DFT results

We ran r²SCAN on the (100) surface of In4PAs2Sb [I-42m] (12.3 Å film) and found that its E_surf is 0.95 J/m2.
We ran HSE on a substitutional Pb impurity at the Ga site (Pb_Ga) in zirconium gallium nitride (Zr₃GaN₂) [P6₃/mmc] (1/6 substitution) and found that its near-Fermi-level density of states (DOS, window half-width ≈ 0.4 eV) is 0.326 states/eV per atom.
We ran r²SCAN on a substitutional In impurity at the Mg site (In_Mg) (14-fold site) in Mg₂Au₄AgZn intermetallic [P4/mmm] (1/8 substitution) and found that its mean distance between the dopant and its 14 nearest neighbours is 3.072 Å and its atomic volume change ΔΩ/Ω_0 is 0.798 %.
We ran PET-OMat-S (machine-learned potential) on a (110)-oriented surface of cesium sodium titanium chloride (Cs₂NaTiCl₆) [Fm-3m] (10.9 Å thick film) and found that its E_surf is 0.18 J/m2.
We ran BLYP on silver tin selenide (Ag₅SnSe₆) [C2/m] and found that its near-Fermi-level density of states (DOS, window half-width ≈ 0.4 eV) is 0.422 states/eV per atom.
When ordered CdSnAs₁.₅P₀.₅ [Fmm2] is calculated with GGA-PBEsol, the formation enthalpy is -0.07 eV/atom.
We ran HSE on a substitutional P impurity at the Si site (P_Si) (site 5 of 5) in Ge₂Si₅Sn₅ [P3m1] (1/15 substitution) and found that its energy of substitution is 0.55 eV.
When a (010)-oriented surface of tantalum titanium carbide (Ta₂Ti₃C₅) [Immm] (6.5 Å thick film) is calculated with GGA-PBEsol, the E_surf is 1.85 J/m2.